Simulation summary

r²SCAN gives Nb$_2$NiZn$_3$ in #194 a magnetic polarization J of 0.15 T and a spin polarisation P(E$_F$) of -26 %.